DFT results

| Compound | Symmetry | Case | Theory | Remark | Result |
|---|---|---|---|---|---|
| AlIn2Ga3N6 | C2/m, no. 12 | - | LDA | doubtful: it includes the strain energy of another functional's geometry | enthalpy of mixing ΔH_mix from the R-3m end members InGaN2 and AlGaN2 48.57 meV per atom |
| In5AlN6 | P3m1, no. 156 | neutral aluminum interstitial (Al_i), vs. pure elements, 36 atoms/cell | SevenNet-0 (machine-learned potential) | - | defect formation enthalpy ΔH_f 2.18 eV |
| TaSi2C2Sn | Imm2, no. 44 | - | PBEsol | - | lattice parameter a 3.003 Å; b 3.050 Å; lattice constant c 18.99 Å |
| Al4HfZrC5 | R3m, no. 160 | neutral aluminum-site vacancy (V_Al) (site 1 of 4), 33-atom host supercell | optB88-vdW | doubtful | density of states within about 0.4 eV of the Fermi energy 0.286 states/eV per atom |